Compound & Space group & System & Method & Result \\
\hline
HfMnRbF$_7$ & Cmcm & - & HSE06 & calculated band gap 6.37 eV \\
Cs2VO(P2O7) & Pnma & - & r2SCAN+U & m$_e$* 19.00 m0 \\
Fe4Rh2Ir3 & C2/m & - & r2SCAN & d ln μ/d ln V of the magnetic moment μ 0.75; bulk modulus B 239 GPa \\
Cs$_3$OBr & P6$_3$/mmc & - & r2SCAN+rVV10 & hole effective mass in the ab plane 11 m0; hole effective mass along [001] 12 m0 \\
Nb2CrFe & P4/mmm & - & r2SCAN & average Bader volume per Nb atom 15.1 Å^3; average Bader volume per Cr atom 13.7 Å^3; average Bader volume per Fe atom 14.7 Å^3 \\
W$_3$Gd$_2$O$_{12}$ & Pba2 & 155Gd Mössbauer spectrum & r2SCAN & ⟨δ⟩ relative to the SmPd$_3$ source 0.57 mm/s \\
Sn$_2$Ni$_2$Sr$_2$N & C2/m & - & r2SCAN & reflectance at 450 nm 45 %; reflectance at 550 nm 49 %; reflectance at 633 nm 50 %; reflectance at 650 nm 51 % \\
Al$_2$Ni$_9$Si & P4/mmm & - & r2SCAN & calculated band gap 0.00 eV \\